Simulation summary

[DFT-PBE] NbSiC2 (space group P63mc), neutral native Nb interstitial (Nb_i), 32-atom cell, chemical potentials of the pure elements (remark: doubtful: it includes the strain energy of another functional's geometry): formation energy = 2.34 eV